rev-vdW-DF2 predicts that Ir(CH₃C(O)CC(CH₃)O)(CO)₂ on Ir(211) (remark: some starts fell apart, so it may be short-lived) has a maximum Ir–C bond distance in the adsorbate of 2.16 Å.